Calculated properties

| Formula | Symmetry | Method | K_0 [GPa] |
|---|---|---|---|
| cubic indium bismuth phosphide (In₄BiP₃) | P4̄3m, cubic | DFT (PBEsol) | 56 |
| tetragonal Li₂AgPSe₄ | I4̄2m, tetragonal | SevenNet-0 (machine-learned potential) | 26 |
| orthorhombic yttrium indium aluminum nitride (YIn₂AlN₄) | Cmmm, orthorhombic | SevenNet-0 (machine-learned potential) | 189 |
| tetragonal ZrTa intermetallic | P4/nmm, tetragonal | HSE06 hybrid DFT | 124 |
| Ti2TaN3 | Immm | DFT (PBEsol) | 317 |
| Rb2CdO2 | I4/mmm | DFT (PBEsol) | 28 |
| tetragonal Sc₃RhZn₂ intermetallic | P4/mmm, tetragonal | PET-OMat-S (machine-learned potential) | 88 |
| tetragonal Ta₄Nb₃V intermetallic | P4/mmm, tetragonal | DFT (PBEsol) | 197 |
| cubic IrIn₂ intermetallic | Fm3̄m, cubic | r2SCAN meta-GGA | 121 |
| monoclinic Sc₃HF₂Br₃I₃ | Cm, monoclinic | rVV10 | 34 |
| rhombohedral rubidium tin antimonide (RbSnSb) | R3m, rhombohedral | PET-MAD-S 1.6 (machine-learned potential) | 24 |
| tetragonal KNa₂PO₄ | I4̄2m, tetragonal | PET-OMAD-S (machine-learned potential) | 47 |